Calculated properties

| Formula | Symmetry | System | Theory | Remark | Result |
|---|---|---|---|---|---|
| SrIn₂S₄ | I422 | - | DFT (r2SCAN) | - | stiffness matrix element C13 15.80 GPa; stiffness matrix element C33 112.9 GPa; stiffness matrix element C44 15.78 GPa; VRH Poisson's ratio 0.264; aggregate compressional wave velocity VP 3.877 km/s; transverse elastic wave velocity in the polycrystal 2.196 km/s |
| TaVSi₂As₂ | P4mm | +3.6% (110) biaxial strain | PET-OMAD-S (machine-learned potential) | - | energy relative to the unstrained structure 41.65 meV/atom; average of the two in-plane principal stresses (tension taken as positive) 11.43 GPa |
| Ru2B3 | P63/mmc | +2% biaxial strain in the (11-20) plane | WC | - | density of states N(E) averaged over approximately EF ± 0.2 eV 0.224 states/eV per atom |
| Ti₇Mo | P4/mmm | - | MS0 | - | density of states N(E) averaged over approximately EF ± 0.2 eV 1.772 states/eV per atom |
| AgAl₂S₄ | P4̄2m | +1% (001) biaxial strain | BLYP | - | density of states N(E) averaged over approximately EF ± 0.2 eV 0.747 states/eV per atom; energy relative to the unstrained structure 1.077 meV/atom; average of the two in-plane principal stresses (tension taken as positive) 0.730 GPa |
| BaPdF5 | Immm | - | PBEsol+DMFT | - | maximum long-time d-shell magnetic moment in the paramagnetic phase 0.877 μB; maximum equal-time d-shell moment 1.158 μB |
| SrIr₄P₃ | P4/mmm | - | hybrid DFT (HSE06) | - | calculated band gap 0.00 eV |
| Sr2AlNbO6 | Fm-3m | +2.25% biaxial strain in the (111) plane, other dimensions held | PET-OMat-S (machine-learned potential) | - | energy relative to the unstrained structure 14.75 meV/atom; average of the two in-plane principal stresses (tension taken as positive) 8.176 GPa |
| Pb2SnZnSe4 | Pm | - | PET-OMat-S (machine-learned potential) | - | mean atomic volume 33.0 Å³/atom |
| Pt6GeSi2 | Fmmm | - | PET-OMAD-S (machine-learned potential) | without LO-TO splitting | highest Γ-point phonon frequency 361 cm^-1 |
| Cs₄Li₃AgTi₂Te₈ | C2 | +1% (001) biaxial strain | hybrid DFT (HSE06) | - | calculated band gap 2.10 eV |
| Au₄CoSn₂S₇ | C2 | - | hybrid DFT (HSE06) | not the ground state | formation energy -0.31 eV atom⁻¹ |